Simulation summary

DFT-r2SCAN gives tetragonal GaMn2Zn [P4/mmm] a formation energy of -0.16 eV/atom.
SevenNet-0 (machine-learned potential) gives orthorhombic Ag4La3Pd4 [Immm] a lowest optical phonon at the zone centre (negative if imaginary) of 32.32 cm⁻¹.
DFT-HSE06 gives orthorhombic Ag2Te3 [Fdd2] a calculated band gap of 0.50 eV.
DFT-r2SCAN predicts that Co2CuPtTi2Si6 [Pm] has a calculated band gap of 0.00 eV.
PET-OMat-S (machine-learned potential) gives tetragonal AlMn [P4/mmm] (ε_biax = +2.4% in the (001) plane) (remark: not the ground state; doubtful: it relaxed to a cell whose proportions differ from the given one's by over 8%) a volume of 13.6 Å³/atom.
DFT-r2SCAN predicts that θ-Al2Cu [I4/mcm] (-1.5% [100] uniaxial strain) has a density of states within about 0.2 eV of the Fermi level of 0.318 states/eV per atom, an energy relative to the unstrained cell of 1.381 meV/atom and a uniaxial stress, positive in tension of -2.279 GPa.
rMS-RPBEl predicts that InCoGaF6 [C2] (remark: doubtful: it includes the strain energy of another functional's geometry) has a formation energy of -2.02 eV/atom.
DFT-r2SCAN gives orthorhombic CdHg4SeTe4 [Imm2] a volume of 34.1 Å³/atom.